First-principles data

At the rev-vdW-DF2 level, the band of the C-C stretch of CH3 bonded to C (mixed with the C-C stretch of CH2 bonded to C and Si; one mode per cell) at the reacting site before the step O-H* + O-Si(nPr)Cl2* → (O)2Si(nPr)Cl* + HCl (earlier: Si(nPr)Cl3 binds at O-H and loses Cl as HCl) on amorphous SiO2 with 4.1 OH/nm² (1.5 nm² surface cell) (remark: not checked against measurements; one small patch, and a learned potential made the glass) shows an IR intensity per cell with the field normal to the surface of 0.5 km/mol.